HCO on Ir(211) with 1.6 preadsorbed MeCp ligands per nm², A = 1.82 nm² by rev-vdW-DF2 (remark: this method missed its lab check on clean surfaces; the clean surface's cell may differ in width) => adsorption energy penalty vs. the clean surface (positive = weaker binding) 0.00 eV
Ru(Me-amd)2(CO)2 adsorbed on Ru(10-15) precovered with 5.9 CH3 per nm², 1.69 nm² cell, Me-amd: N,N'-dimethylacetamidinate by r2SCAN+rVV10//rev-vdW-DF2 (remark: the same calculation in rev-vdW-DF2 missed its lab check on clean surfaces; the layer rearranges into a higher form than its reference, and a lower one may exist; an adsorbed state may be short-lived; the search may have missed a lower arrangement of the layer) => adsorption energy penalty vs. the clean surface (positive = weaker binding) 3.78 eV
H2 adsorbed on Mo(321) precovered with 1.8 C6H6 per nm², 1.67 nm² cell by optB88-vdW//rev-vdW-DF2 (remark: the same calculation in rev-vdW-DF2 missed its lab check on clean surfaces; it may split as it lands; the clean surface's cell may differ in width) => adsorption energy penalty vs. the clean surface (positive = weaker binding) 0.14 eV
Co(iPr-dad)2 adsorbed on Si-terminated CoSi2(111) precovered with 16.1 Si per nm², 1.49 nm² cell, iPr-dad: 1,4-diisopropyl-1,4-diazabutadiene by r2SCAN+rVV10//rev-vdW-DF2 (remark: the same calculation in rev-vdW-DF2 missed its lab check on clean surfaces; it binds differently on the clean surface) => adsorption energy penalty vs. the clean surface (positive = weaker binding) -0.22 eV
SiCl* on Si-terminated Mo3Si(110) precovered with 14.8 Si*/nm², A = 1.35 nm² by RPBE//rev-vdW-DF2 (remark: the same calculation in rev-vdW-DF2 missed its lab check on clean surfaces; the layer has a lower arrangement that the search missed; the clean surface was searched harder than the layer) => adsorption energy penalty vs. the clean surface (positive = weaker binding) 0.69 eV
chd adsorbed on Rh(111) precovered with 1.9 acac per nm², 1.57 nm² cell, acac: acetylacetonate, chd: 1,3-cyclohexadiene by optB88-vdW//rev-vdW-DF2 (remark: the same calculation in rev-vdW-DF2 missed its lab check on clean surfaces; the clean surface's cell may differ in width) => adsorption energy penalty vs. the clean surface (positive = weaker binding) 0.19 eV
Si2H6 adsorbed on Ni/Si-terminated NiSi(111) precovered with 1.3 iPr-amd per nm², 1.54 nm² cell, iPr-amd: N,N'-diisopropylacetamidinate by RPBE//rev-vdW-DF2 (remark: the same calculation in rev-vdW-DF2 missed its lab check on clean surfaces; an adsorbed state may be short-lived; the clean surface's cell may differ in width; it binds differently on the clean surface) => adsorption energy penalty vs. the clean surface (positive = weaker binding) -0.12 eV